Simulation summary

Crystal  System  Theory  Lattice constant a [Å]  Lattice constant c [Å]  Mean distance from the doped site to its 4 nearest neighbours [Å]  Change in volume per atom [%]
wurtzite BN  B-site Zn, site fraction 1/18  PBEsol  2.576  4.275  1.832  4.381